[HSE06] monoclinic hafnium dioxide (space group P21/c, #14), interstitial B (B_i), total spin moment of 0 μB in the +3 charge state and 1 μB in the +2 charge state, with a metastable structure in the +3 charge state (remark: one charge is never the lowest (negative U)): generalised configuration coordinate offset ΔQ between the +3 and +2 charge states = 3.19 amu^½ Å, maximum displacement of any atom between the q = +3 and q = +2 geometries = 0.44 angstrom